At the HSE06 hybrid DFT level, trigonal Ru$_{3}$Nb$_{2}$Ti(11-20) [No. 164] (8.8 Å film) (remark: doubtful) shows an electronic DOS in a window of about ±0.2 eV centered on the Fermi energy of 0.447 states/eV per atom.

At the BEEF-vdW level, tetragonal Au$_{3}$PdLa$_{2}$Ge$_{4}$ [No. 115] shows an electronic DOS in a window of about ±0.4 eV centered on the Fermi energy of 0.463 states/eV per atom.

At the r²SCAN+D3(BJ) level, monoclinic Sn$_{2}$NbZrTe$_{2}$Se$_{6}$ [No. 6] shows an E$_{form}$ of -0.69 eV atom⁻¹.

At the HSE06 hybrid DFT level, Sn substituting for Ga (site 1 of 3) in Sc4Ga3Ge [Pmm2] (1 in 12) shows a substitution energy E$_{sub}$ of 0.05 eV.

According to MS-B86bl, tetragonal MoTaN(110) [No. 129] (10.8 Å film) (remark: doubtful: it includes the strain energy of another functional's geometry) has a γ$_{surf}$ of 2.36 J m⁻².

According to r2SCAN meta-GGA, a neutral vacancy on the Cu sublattice (V$_\text{Cu}$) in tetragonal CuAuCaGe$_{2}$ [No. 119] (25-atom cell) has an electronic DOS in a window of about ±0.4 eV centered on the Fermi energy of 0.340 states/eV per atom.

At the optB86b-vdW level, α-BiLi(110) (16.5 Å film) shows an electronic DOS in a window of about ±0.2 eV centered on the Fermi energy of 0.297 states/eV per atom.

According to HSE06 hybrid DFT, a neutral O interstitial in Cd3HgSe2Te2 [Amm2] (32-atom cell) has a calculated largest energy gap near the Fermi level of 0.995 eV and a calculated energy separation between the highest filled and lowest empty states of 0.995 eV.